Computed values

r²SCAN predicts that Y4SbAsS2 (space group P2/m) has a Drude plasma energy ħΩ_p of 3.92 eV, an rms electron group velocity at E_F of 6.50 ×10⁵ m/s, a λ × ρ_0 of 21.8 ×10⁻¹⁶ Ω m², a ħω_p,min of 3.78 eV, a maximum plasma frequency of 4.18 eV and a best-axis ρλ of 19.6 ×10⁻¹⁶ Ω m².
r²SCAN predicts that Y₂TiGe₂ (space group P4/mbm) has a Drude plasma energy ħΩ_p of 1.40 eV, an rms electron group velocity at E_F of 2.13 ×10⁵ m/s, a λ × ρ_0 of 58.1 ×10⁻¹⁶ Ω m², a ħω_p,min of 1.26 eV, a maximum plasma frequency of 1.47 eV and a best-axis ρλ of 52.9 ×10⁻¹⁶ Ω m².
r²SCAN gives TiPd₂Cu₂ (space group C2/m) a Drude plasma energy ħΩ_p of 4.35 eV, an rms electron group velocity at E_F of 4.48 ×10⁵ m/s, a λ × ρ_0 of 12.1 ×10⁻¹⁶ Ω m², a ħω_p,min of 3.84 eV, a maximum plasma frequency of 4.76 eV and a best-axis ρλ of 9.62 ×10⁻¹⁶ Ω m².
r²SCAN gives Au₄Zn₂Sn₃ (space group C2/m) a Drude plasma energy ħΩ_p of 5.75 eV, an rms electron group velocity at E_F of 8.81 ×10⁵ m/s, a λ × ρ_0 of 13.8 ×10⁻¹⁶ Ω m², a ħω_p,min of 4.64 eV, a maximum plasma frequency of 6.49 eV and a best-axis ρλ of 11.1 ×10⁻¹⁶ Ω m².